First-principles data

crystal & symmetry & functional & calculated density [g/cm^3] & formation energy with respect to competing phases [meV/atom] & density of states at the Fermi level [per eV per atom] \\
\hline
Sr$_2$CoPdO$_4$ & P4/mmm, tetragonal & r2SCAN+U & 4.85 & 311 & 0.23 \\